Computed values

trigonal Ag$_{2}$Co$_{5}$Cu (P3m1, #156), -0.75% biaxial strain in the (0001) plane by MACE-MPA-0 (machine-learned potential) -> volume 12.9 Å3/atom
Co3NiSi4 (P21), +3% biaxial strain in the (100) plane by GFN1-xTB (tight binding) -> volume 12.4 Å3/atom